Calculated properties

formula; symmetry; system; theory; remark; result
Ru(0001) (clean); -; "band of the rock of CH3 bonded to C (mixed with the twist of CH2 bonded to C and Zn; the highest in wavenumber of 4 such; one mode per cell) at the reacting site before the step ZnEt* → Zn* + Et* (earlier: ZnEt2 dissociates at its bond to Et), slab model with a cell area of 1.0 nm²"; rev-vdW-DF2; such values missed their lab check in r2SCAN+rVV10; harmonic vibrational wavenumber ν̃ 1200 1/cm
amorphous InGaO_x (In/Ga = 1/1); -; "In atom (neighbours O at 2.15, 2.15, 2.16, 2.19, 2.25 and 2.27 Å; nearest metal Ga at 3.24 Å; 3.62 Å from the defect) at an O vacancy with one H 3.4 Å away (charge 0; as H on metal; the missing O was bonded to 3 In and 1 Ga; the metals nearest to the vacant site are In at 1.6 Å, Ga at 2.2 Å, In at 2.3 Å, In at 3.3 Å and Ga at 3.6 Å)"; LAK on r²SCAN geometries; "not checked against measurements; a learned potential made the glass; the isotropic part lacks core polarization; this form is never the stable one in HSE06"; "¹¹⁵In Fermi contact hyperfine coupling 31.5 MHz; principal hyperfine parameter A_ii of ¹¹⁵In (smallest in magnitude) 29.3 MHz; ¹¹⁵In hyperfine coupling tensor principal component (intermediate in magnitude) 29.4 MHz; strongest principal hyperfine coupling to the indium-115 nucleus 35.8 MHz"
bcc W Σ3 (112)[11̄0] symmetric tilt grain boundary containing Mg solute; -; one solute per 0.74 nm² of boundary area; r2SCAN; only its sign was checked against measurements; "Rice-Wang change in cleavage work per impurity atom (negative when embrittling), impurity left in place on cleavage -1.70 eV; segregation-induced change in ideal work of fracture per unit area, solute staying at its as-cleaved site -0.37 J m-2"
amorphous InZnO_x (In/Zn = 1/5); -; "Zn atom (bonded to 4 O; 3.52 Å from the defect) at an O vacancy holding one H (charge -1; as H on metal; the missing O was bonded to 2 In and 1 Zn; nearest metals In at 1.7 Å, Zn at 1.8 Å, In at 2.6 Å, Zn at 2.8 Å and In at 3.0 Å)"; r2SCAN; "not checked against measurements; a learned potential made the glass; it may ionize in a larger cell; metals trap two of the electrons, and in HSE06 such forms are almost never as stable as charge +1; without the cell's charged background, about 0.2 eV higher per unit of positive charge; with the core hole its sign may differ"; "initial-state zinc 1s core-electron binding energy minus its mean value in the film without defects 0.15 eV; initial-state ΔBE(Zn 1s) vs. the same atom without the defect -0.09 eV"
interstitial O near the interface of SiO2 on Si0.5Ge0.5(001) strained to Si; -; 0.8 Å into the Si0.5Ge0.5 from interface 2, bonded to 2 Si at charge 0, bonded to 2 Si at charge -2; r2SCAN; "one site in one model; its rebonding leaves an atom further out short of a bond; not converged with the cell's size; its depth differs with its charge; the same calculation in HSE06 missed its lab check"; effective correlation energy U for defect charge q = -1 -1.55 eV
hydroxylated α-Al₂O₃(0001) termination with 15.3 μ-OH/nm²; -; "surface Al atom (bonded to 5 O; 1.4 Å below the adsorbate-free surface's top heavy atom; one of 2 alike) beside reacted MoCl5 (turned into Cl5HMoO (with OH from the slab, with no bond to the surface)), coverage = 0.73/nm2"; r²SCAN ΔSCF on r²SCAN+rVV10 geometries; "its lab check passed, but had no case like this; other products may be lower"; "Al 2p3/2 CLS relative to the substrate component 0.41 eV; Al 2p3/2 initial-state shift vs. the substrate line 0.28 eV; Al 2p3/2 XPS shift due to final-state effects, measured from the substrate's own peak 0.13 eV"
initially bare Mo(211), after adsorbing 6.2 Br per nm²; -; 0.97 nm² cell; rev-vdW-DF2//r²SCAN+rVV10; "r2SCAN+rVV10 missed its lab check on level shifts; r2SCAN+rVV10's magnetism here may be an artefact"; "Φ 4.81 eV; work function change upon surface modification 0.46 eV"
amorphous In-Zn oxide (In:Zn = 1:3); -; "Zn atom (with a share of the trapped electrons; neighbours O at 2.01, 2.02 and 2.05 Å; nearest metal In at 2.70 Å; 1.18 Å from the defect) at an O vacancy (charge 0; the missing O was bonded to 2 In and 1 Zn; nearest metals Zn at 1.2 Å, In at 1.9 Å, In at 2.1 Å, Zn at 3.2 Å and Zn at 3.4 Å)"; LAK on r²SCAN geometries; "such values missed their lab check; a learned potential made the glass"; "⁶⁷Zn C_Q -15.2 MHz; electric-field-gradient (EFG) asymmetry η 0.33"
triclinic Ge₄Se₃S; P1̄, #2; W at the Ge position, ordered alloy, Wyckoff position 2i with 1 S and 2 Se neighbors at an average distance of 2.53 Å; HSE06; a charge may not be stable; lowest stable defect charge state -2 e
Ge-Ge bond oxidation of GeH(OH)₂-GeH₃ (germanium cluster model) by H₂O₂ with HCl in aqueous solution; -; multi-step oxidation pathway, 3 extra explicit waters, 1 mol L⁻¹ pre-associated etchant; LC-ωPBE-D3(BJ)/SMD//B3LYP-D4; this method missed its lab check; "free energy of the pre-reaction complex with respect to the isolated reactants at 25 °C 8.4 kJ mol⁻¹; ΔG(separated reactants → TS1) for Ge-O formation with 2 H transfers at 25 °C 65.8 kJ mol⁻¹; Gibbs free energy of the intermediate (adduct) relative to the separated reactants at 25 °C 37.1 kJ mol⁻¹; relative Gibbs energy of TS2 at 25 °C (forming Ge-O, breaking Ge-Ge and O-O, transferring H, separated reactants = 0) 168.1 kJ mol⁻¹; G(product complex) − G(separated reactants) at 25 °C -373.4 kJ mol⁻¹"
interstitial H near the interfaces of the Si(001)/SiO₂/ZrO₂ stack; -; 1.4 Å into a-SiO₂ from interface 2 (first SiO₂-ZrO₂ interface), bonded to 1 O for q = +1, to 3 Zr for q = -1; HSE06; one site in one model; "net spin polarization N↑ − N↓ in charge state +1 0.00 μ_B; nearest-neighbour distance of the H atom (H–O), q = +1 0.971 Å; partial charge of the hydrogen atom from intrinsic atomic orbitals, charge state +1 0.41 e"
O₃ adsorbed on GaN(0001) with 3/4 ML Cl (three Cl per four top Ga atoms); -; molecular adsorbate, areal density 0.95 nm⁻²; ωB97M-V//r²SCAN+rVV10; "not checked against measurements; distant slab atoms move, so it may depend on the cell's size; the slab has an unscreened polarization field; at best metastable, as a reacted form is lower in r2SCAN+rVV10"; adsorbate binding energy E_b (more negative = stronger binding) 0.09 eV